Simulation summary

interface between Pb(111) and SrHfO3(001) (orthorhombic perovskite structure) by r²SCAN+rVV10 with HSE06 band edges => n-type Schottky barrier height 1.93 eV
Ir2Si on Ge(001) by r²SCAN with HSE06 band edges => n-type Schottky barrier height 0.804 eV, p-type Schottky barrier height -0.152 eV
HfN(100)/BaSiO3(001) contact by r²SCAN+rVV10 with HSE06 band edges (remark: this method failed a lab check: a barrier's change between two metals on one substrate) => n-type Schottky barrier height 0.417 eV, p-type Schottky barrier height 6.04 eV
Fe(110) on BiOCl(001) (matlockite structure) by r²SCAN+rVV10 with HSE06 band edges => n-type Schottky barrier height -0.152 eV
Fm-3m HfC(100) on I4/mmm Nd2O2Te(103) by r²SCAN+rVV10 with HSE06 band edges (remark: this method failed a lab check: a barrier's change between two metals on one substrate; 4f levels left out) => n-type Schottky barrier height 1.46 eV, p-type Schottky barrier height 0.709 eV
Au(111) contact to arsenene monolayer by r²SCAN+rVV10 with HSE06 band edges (remark: this method failed a lab check: a barrier's change between two contacts, against spectra) => n-type Schottky barrier height 0.744 eV, p-type Schottky barrier height 1.36 eV
interface between Cu(111) and LaOBr(001) (matlockite structure) by r²SCAN+rVV10 with HSE06 band edges => n-type Schottky barrier height 1.46 eV
TaAs2(100)/GeSe(100) contact by r²SCAN+rVV10 with HSE06 band edges (remark: this method failed a lab check: a barrier's change between two metals on one substrate) => n-type Schottky barrier height 0.542 eV, p-type Schottky barrier height 0.790 eV
LaPt2(111)/MgSe2(100) contact by r²SCAN+rVV10 with HSE06 band edges (remark: this method failed a lab check: a barrier's change between two metals on one substrate) => n-type Schottky barrier height 0.727 eV, p-type Schottky barrier height 1.94 eV
YGa2(10-11)/BaAl2Te4(100) contact by r²SCAN+rVV10 with HSE06 band edges (remark: this method failed a lab check: a barrier's change between two metals on one substrate) => n-type Schottky barrier height 0.237 eV, p-type Schottky barrier height 1.77 eV
ZrSi(001)/BaCu2O2(100) contact, fit 2 by r²SCAN+rVV10 with HSE06 band edges (remark: this method failed a lab check: a barrier's change between two metals on one substrate) => n-type Schottky barrier height 0.667 eV, p-type Schottky barrier height 1.92 eV
P6/mmm SrAg5(10-10) on C2/c SrSiO3(11-1) by r²SCAN+rVV10 with HSE06 band edges (remark: this method failed a lab check: a barrier's change between two metals on one substrate) => n-type Schottky barrier height 1.14 eV, p-type Schottky barrier height 5.32 eV
Cu(110)/ZnSnF6(01-12) contact, fit 2 by r²SCAN+rVV10 with HSE06 band edges (remark: this method failed a lab check: a barrier's change between two metals on one substrate) => n-type Schottky barrier height 0.162 eV, p-type Schottky barrier height 6.16 eV
Au(111)/FeP2(001) contact by r²SCAN+rVV10 with HSE06 band edges (remark: this method failed a lab check: a barrier's change between two metals on one substrate) => n-type Schottky barrier height 0.855 eV, p-type Schottky barrier height 0.760 eV
W(110) on MgWO4(010) (wolframite structure) by r²SCAN+rVV10 with HSE06 band edges => n-type Schottky barrier height 0.537 eV
Na(110)/TiPtGe(110) contact by r²SCAN+rVV10 with HSE06 band edges (remark: this method failed a lab check: a barrier's change between two metals on one substrate) => n-type Schottky barrier height 1.22 eV, p-type Schottky barrier height 0.285 eV